First-principles data

AlMo3 (Fm-3m)
functional: PET-OMat-S (machine-learned potential)
lowest q = 0 optical phonon frequency ν_opt (minus sign if imaginary): 161.8 cm^-1

F6 Ga1 Y1 (Fm-3m)
functional: RPA@r²SCAN
heat of formation: -3.57 eV per atom

Cl1 H4 In1 Na2 O4 (P4/nmm)
functional: EV93
me*: 0.52 m0

ordered Mg₀.₅Cd₀.₅S₀.₅Te₀.₂₅Se₀.₂₅ (P4/mmm)
functional: PET-MAD-S 1.6 (machine-learned potential)
lowest q = 0 optical phonon frequency ν_opt (minus sign if imaginary): -74.45 cm^-1